formula & space group & case & theory & remark & result \\
\hline
the gas-phase dissociation NEtMe2 → NMe2 + C2H5 & - & parent molecule: ethyldimethylamine & r2SCAN-D4//ωB97X-D3(BJ) & not checked against measurements & BDE at 0 K 2.85 eV \\
P substituting for Al at the coincidence interface of Al3Sc(111) with Ti(0001) & - & most stable site, one solute atom per 0.87 nm², matched at 1:4 surface cells, rotated by 0°, Ti strained by -1.6% and -1.6% & r2SCAN & an idealized interface, with no sites tried inside the Ti; a lower structure may exist; a lower, rearranged form isn't counted & r$_{min}$(P–Ti) measured from the solute 2.57 angstrom; r$_{min}$(P–Al) measured from the solute 2.60 angstrom; r$_{min}$(P–Sc) measured from the solute 2.78 angstrom; atomic volume of the P solute (Voronoi) 16.3 Å^3 \\
bare Si(001)-2×1 in a supercell containing four dimers & - & reaction GeH4(g) → GeH3* + H* (dissociative adsorption) at the two atoms of one dimer (bare Si and bare Si), 1.18 nm² supercell & r2SCAN+rVV10 & this method missed its lab check on barriers & activation barrier from the adsorbed state 0.35 eV; relative energy of the transition state (zero = separated reactants) -0.13 eV; backward reaction barrier 2.24 eV; effective energy barrier (largest climb from any state to any later state on the path) 0.35 eV \\
cyclopentadiene dehydrogenation (CpH* → (Cp)* + H*) on Mo(111) & - & - & r2SCAN+rVV10//rev-vdW-DF2 & the same calculation in rev-vdW-DF2 missed its lab check & E$_{TS}$ − E$_{IS}$, with the adsorbed reactant as initial state 0.45 eV; transition-state level on the energy profile, with the gas-phase reactant as zero -2.14 eV \\
*SiBrCl$_2$ → *SiBrCl + *Cl on t-WSi$_2$(112) (tetragonal phase, Si-terminated) & - & - & rev-vdW-DF2 & - & d$_{TS}$(Cl-Si), breaking bond 2.58 angstrom; magnitude of the TS imaginary frequency with the slab atoms held fixed 20 1/cm; net Bader charge of the adsorbate at the transition state -0.66 e; ZPE difference between transition state and initial state -0.02 eV \\
gas-phase reaction TiCl3(NHEt) → TiCl3 + NHEt & - & - & r2SCAN-D4//PBE0-D3(BJ) & not checked against measurements & enthalpy of bond dissociation at 298 K 326.4 kJ/mol \\
amorphous In-Ga-Zn oxide (In:Ga:Zn = 4:1:1) & - & In atom (bonded to 5 O and 1 H; to 6 O without the defect; 2.13 Å from the defect) at an O vacancy holding two H (charge 0; as two H on metals; the missing O was bonded to 2 In, 1 Ga and 1 Zn; nearest metals Ga at 2.0 Å, In at 2.4 Å, Zn at 2.4 Å, In at 2.5 Å and In at 3.2 Å) & LAK on r2SCAN geometries & such values missed their lab check, which had only other elements; a learned potential made the glass & C_Q (e²qQ/h) of ¹¹⁵In 237 MHz \\
O vacancy capturing one H in amorphous In-Zn-O (In:Zn = 2:1) & - & site mean & HISS & a learned potential made the glass; not checked against measurements; in r2SCAN it would probably ionise first at some sites & smallest single-jump barrier for metal-bonded H to form a hydroxyl group, charge state +1 1.39 eV; minimum one-step diffusion barrier for H hopping between metal neighbors in the +1 charge state 1.32 eV \\
SiHCl3 adsorbed on bare bixbyite Y2O3(111) & - & coverage 0.52 per nm², intact & r2SCAN+rVV10 & at best metastable, as a reacted form is lower in r2SCAN+rVV10 & shortest Cl_ads–Y_surf bond distance 2.85 angstrom; shortest H_ads–Y_surf bond distance 2.32 angstrom; shortest Si_ads–O_surf bond distance 1.66 angstrom; largest change in Si–Cl bond distance upon adsorption 0.258 angstrom; largest change in Si–H bond distance upon adsorption 0.097 angstrom \\
Si$_2$N$_2$O with an amorphous structure & - & reaction Si-O + NH3 → Si-NH2 + H-O of one molecule with one Si-O bond, one typical bond, r = 1.64 Å, θ(Si–O–Si) = 114°, nearest neighbors of attacked Si: 1 O and 3 N, of leaving O: 2 Si & transition-state theory on r2SCAN+rVV10 & not checked against measurements; a learned potential made the glass; other bonds change too; may be several orders of magnitude too high; the attacked bond doesn't fully break; no tunnelling or back reaction & log10 of the reaction rate per bond in s⁻¹ at 25 °C, in equilibrium with the gas at 1 bar -43.6 \\
isolated Cu adatom on Cu(100) with in-surface In at a concentration of 1/4 ML & - & - & transition-state theory on r2SCAN+rVV10 & not checked against measurements; the adatom is metastable, as it's lower once it enters or rearranges the surface; the added element's arrangement is assumed; the prefactor is assumed, and may be tenfold off & exchange frequency per pathway with a surface atom at 25 °C 2.1e+08 s⁻¹; exchange frequency per pathway with a surface atom at 100 °C 1.6e+09 s⁻¹; exchange frequency per pathway with a surface atom at 250 °C 1.7e+10 s⁻¹; exchange frequency per pathway with a surface atom at 400 °C 6.4e+10 s⁻¹ \\
am-Al$_2$O$_3$ with a surface OH concentration of 7.2 per nm² & - & adsorbed product of the step O-H* + SiMe3(NMe2) → O-SiMe3* + HNMe2, adsorbed at a surface density of 0.90 × 10¹⁴ per cm² & r2SCAN on r2SCAN+rVV10 geometries & one small patch, and a learned potential made the glass; the surface is metastable, as it has a lower form; the product may have lower forms & adsorbate-induced VL shift vs. the surface before adsorption 0.04 eV \\
isolated Cr⁰–Cr⁰ atom pair & - & pair potential normalized to the Coulomb repulsion of the bare nuclei, lowest electronic state obtained & scalar-relativistic r2SCAN & not checked against measurements & screening function Φ(R = 1.1 Å) 0.00336; screening function Φ(R = 1.2 Å) 0.00183; screening function Φ(R = 1.3 Å) 0.000896; screening function Φ(R = 1.4 Å) 0.000400; screening function Φ(R = 1.5 Å) 0.000152; screening function Φ(R = 1.6 Å) 2.37e-05 \\
Σ9 (114)[1-10] symmetric tilt grain boundary in rock-salt ZrN & - & - & RPBE & not checked against measurements & grain boundary energy per unit area 2.114 J/m^2 \\
beta-Ga2O3 & C2/m & N on O's site next to a vacancy of Ga, charge -1, spin 1/2, on the Ga site with 4 O at a mean 1.84 Å and the O site with 3 Ga at a mean 1.87 Å, about C1 symmetry, nucleus: Ga with 5 O at 1.89 to 2.05 Å, 3.69 Å from the atom with the most spin & DD-PBE0 on HSE06 geometries & this charge is never the stable one; the isotropic part lacks core polarization & ⁶⁹Ga isotropic hyperfine coupling 9.77 MHz; b(⁶⁹Ga) (axial hf term, A∥ = a + 2b) 1.88 MHz \\
stack of monoclinic ZrO2(010) between TiN(001) electrodes with 5.5 more O per nm² & - & heterointerface 2 & HSE06 & one small model of the interface; this method failed its lab check on electron barriers & E$_F$ − E$_{VBM}$ of the oxide 3.40 eV \\
tetragonal Al$_3$Nb & I4/mmm & H$_{i}$ defect, D0₂₂ phase & LAK + defect scattering theory & not checked against measurements; only the initial slope, as a whole at.% may add far less; may not be converged with the cell's size & direction-averaged residual resistivity per atomic percent in the dilute limit 14.2 μΩ cm per at.% \\
glassy InGaZnO$_4$ & - & Ga atom (with a share of the trapped electrons; neighbours O at 1.94, 1.95 and 1.97 Å; nearest metal Zn at 2.44 Å; 1.47 Å from the defect) at an O vacancy holding one H (charge -1; as H on metal; the missing O was bonded to 3 In and 1 Ga; nearest metals Ga at 1.5 Å, Zn at 1.9 Å, Ga at 2.2 Å, Zn at 3.2 Å and Ga at 3.3 Å) & r2SCAN & not checked against measurements; a learned potential made the glass; metals trap two of the electrons, and in HSE06 such forms are almost never as stable as charge +1; without the cell's charged background, about 0.2 eV higher per unit of positive charge; with the core hole its sign may differ & initial-state contribution to the Ga 1s binding energy shift from the average over Ga atoms in the defect-free film 0.24 eV; Ga 1s BE shift (initial state only, same atom, defective minus pristine) -0.08 eV \\
cubic NTa & Fm$\bar{3}$m & N lattice sites left vacant at random, 12% of N sites, equivalent to 5.8 per 100 total lattice sites & PBEsol & the perfect host distorts too & minimum N–N nearest-neighbor distance 2.77 angstrom; shortest N–Ta distance 2.09 angstrom; minimum Ta–Ta nearest-neighbor distance 2.76 angstrom \\
borophosphosilicate glass with three B and two P to 14 Si (modelled as Si28B6P4O75) & - & reaction P=O + HF → P(F)-OH of one molecule with one P=O bond, at one 1.46 Å bond picked for a low transition state and for a low product, with the attacked P bonded to 4 O, and the double bond's O to 1 P & r2SCAN+rVV10 & this method missed its lab check on reaction energies; the glass is a bond-switching model & E(product) − E(empty glass) − E(free molecule) -0.61 eV \\
HNEtMe adsorbed on bare Rh(111) & - & coverage 1.01 per nm², intact & vdW-DF2 & the same calculation in r2SCAN+rVV10 missed its lab check & adsorption energy (negative if bound) -1.07 eV \\
polar orthorhombic (Pca21) Hf0.5Zr0.5O2 with Ce on 6.25% of the cation sites & - & (111) film at -2% biaxial strain, one quasi-random Hf15Zr15Ce2O64 cell, single domain, axis 1 the long one and 3 along the polarization as counted from fluorite & PBEsol & not checked against measurements & second-order elastic constant C11 406 GPa; second-order elastic constant C22 396 GPa; second-order elastic constant C33 378 GPa; second-order elastic constant C23 141 GPa; second-order elastic constant C13 139 GPa; second-order elastic constant C12 174 GPa \\
surface reaction Al(C$_2$H$_5$)$_2$F_ads → Al(C$_2$H$_5$)F_ads + C$_2$H$_5$_ads on RuAl(100), Al termination & - & - & rev-vdW-DF2 & this method missed its lab check & E$_{TS}$ − E$_{IS}$, with the adsorbed reactant as initial state 0.87 eV; transition-state level on the energy profile, with the gas-phase reactant as zero -1.21 eV \\
gaseous GeF3(NH2)⁻ & - & doublet, anion of: aminotrifluorogermane & ωB97X-D3(BJ) & - & highest Hirshfeld spin population among the fluorine atoms 0.13; Hirshfeld spin density on the amido ligand 0.06 \\
interstitial H in amorphous In-Ga-Zn oxide (In:Ga:Zn = 3:1:2) & - & charge -1, with H bonded to Zn at 1.63 Å, Zn at 1.67 Å, and 2.60 Å from the nearest O & r2SCAN & a learned potential made the glass; this method's wavenumbers just missed their lab check & frequency of the highest harmonic H mode 1712 1/cm; q$_{Bader}$(H) -0.44 e \\
adsorbed CH$_3$CHNCH$_3$ on Ru(10$\bar{1}$1) & - & - & RPBE//rev-vdW-DF2 & the same calculation in rev-vdW-DF2 missed its lab check on binding energies & free energy of adsorption with harmonic vibrational contributions at 200 °C and 10 Pa 0.56 eV; free energy of adsorption with harmonic vibrational contributions at 300 °C and 10 Pa 0.85 eV; free energy of adsorption with harmonic vibrational contributions at 400 °C and 10 Pa 1.14 eV \\
cubic SrTl & Pm$\bar{3}$m & DFT-r2SCAN optimised crystal structure & r2SCAN+SOC & - & ρ₀λ figure of merit in the constant-mean-free-path approximation 15.1 ×10⁻¹⁶ Ω m² \\
hydroxylated ZrO$_2$($\bar{1}$11) in the monoclinic phase, with 4.5 bridging OH/nm² & - & reaction OH* + AcOH → OAc* + H2O (AcOH = acetic acid), A = 1.33 nm², P = 10 Pa & transition-state theory on HSE06-D3(BJ)//r2SCAN+rVV10 & r2SCAN+rVV10 missed its lab check on sticking probabilities; an upper limit; no saddle was found & log10 of the reaction probability per surface collision at 250 °C 0.0 \\
CH$_3$CH(CH$_3$)O-covered Si/Ti-terminated Ti$_5$Si$_3$(0001) & - & supercell area of 1.44 nm² & rev-vdW-DF2 & not checked against measurements; the program warned about an electronic state & adlayer formation energy per adsorbate at 5.6 nm⁻², from CH$_4$(g), H$_2$O(g) and H$_2$(g) 0.51 eV \\
rutile TiO2 with 2 Ga for Ti and 1 O vacancy in 8 formula units & - & lowest arrangement found, (110) film clamped to the lattice of IrO2, space group P1 & r2SCAN+rVV10 & not checked against measurements; for one orientation of the dopants & effective number of neighbours coordinating titanium 5.4; max. Ti displacement from ideal site 0.35 angstrom; max. O displacement from ideal site 0.28 angstrom \\
one Cu atom on free-standing monolayer h-BN with a Stone-Wales defect & - & where it lands from below & r2SCAN+rVV10 & the atom heals the defect & Cu Bader charge -0.01 e; Cu magnetic moment (Hirshfeld) 0.60 μ_B; total magnetisation 1 μ_B; minimum Cu–B distance 2.07 angstrom \\
2H-MoSe$_2$ (space group P63/mmc) with As replacing 2.08% of the Se atoms (6.7×10²⁰ cm⁻³) & - & bulk layered structure, superlattice of neutral dopant atoms, dopant-free r2SCAN+rVV10 cell parameters & r2SCAN+rVV10 & not checked against measurements; rough, as the carriers share unlike valleys & average linear lattice expansion if the cell were free to relax -0.156 %; c-axis lattice strain upon cell relaxation -0.812 %; in-plane lattice strain (⊥ c) on relaxing the cell 0.171 %; linear lattice dilation per unit dopant density -2.33 Å^3; calculated band gap change due to dopant-induced lattice strain alone -0.043 eV \\